Calculated properties

Crystal, Case, Functional, Remark, Reaction enthalpy at 298 K [eV]
the reaction TiI4(g) + 2 SiH4(g) → TiSi2(s) + 2 H2(g) + 4 HI(g), -, ωB97M-V with measured sublimation enthalpies and rev-vdW-DF2's formation energy of the solid, this method missed its lab check, 1.05
reaction Ru(acac)2(CO)2(g) + 1/9 (CH3)3CNH2(g) → Ru(s) + Hacac(g) + 16/9 CH3CCH(g) + 2 CO2(g) + 1/9 HCN(g), "Hacac: acetylacetone (enol), acac: acetylacetonate", ωB97M-V with measured sublimation enthalpies, this method missed its lab check, 2.70